DFT (r2SCAN) gives a helium interstitial defect (He_i) in Y4Zr5W2C8 (No. 12) an interstitial helium binding energy of -1.50 eV, a relaxation volume Ω_rel of an interstitial helium atom of 4.2 Å³ and a difference in total cell magnetic moment (with minus without one interstitial He atom) of 0.00 Bohr magnetons.
r2SCAN+rVV10 predicts that the (10-13) surface of BaAuBi (No. 194) has a surface formation energy of 0.73 J/m².